Simulation summary

| Formula | Case | Functional | Remark | Result |
|---|---|---|---|---|
| clean monoclinic ZrO2(-111) slab | Al atom (in AlCl2; bonded to 2 Cl, and to 2 O of the surface) of reacted AlCl3 (split into AlCl2 (on O and Zr) and Cl (on Zr)), adsorbate coverage of 0.75 per nm² | PBEsol ΔSCF on r²SCAN+rVV10 geometries | its lab check passed, but had no case like this; its calibration, in a metal, may not carry over; other products may be lower | Al 2p3/2 core-level binding energy (CLBE, from the surface's pre-adsorption vacuum level, aligned to one measured peak) 79.24 eV |
| amorphous InGaZnO4 | O atom (bonded to 4 Zn; 2.61 Å from the defect) at an O vacancy holding one H (charge -1; as H on metal; the missing O was bonded to 1 In, 1 Ga and 2 Zn; nearest metals Ga at 1.7 Å, Zn at 2.0 Å, Zn at 2.4 Å, In at 3.1 Å and Ga at 3.2 Å) | r²SCAN | not checked against measurements; a learned potential made the glass; it may ionize in a larger cell; metals trap two of the electrons, and in HSE06 such forms are almost never as stable as charge +1; without the cell's charged background, about 0.2 eV higher per unit of positive charge; with the core hole its sign may differ | initial-state ΔBE(O 1s) vs. the O mean in the defect-free film 0.13 eV; initial-state O 1s core-level binding energy shift relative to the same atom in the defect-free structure 0.02 eV |
| polar orthorhombic (Pca21) Hf0.5Zr0.5O2 with Ti on 6.25% of the cation sites | clamped to the polar phase's (111) plane at -2% biaxial strain, in its own lowest orientation, one quasi-random Hf15Zr15Ti2O64 cell | LDA | not checked against measurements | ΔE vs. polar Pca21 film -0.4 meV per formula unit |
| CH3CHC(O)CHC/Ru(0001) | - | rev-vdW-DF2 | this method missed its lab check | formation energy taking CH4(g), H2O(g) and H2(g) as reference states 3.87 eV |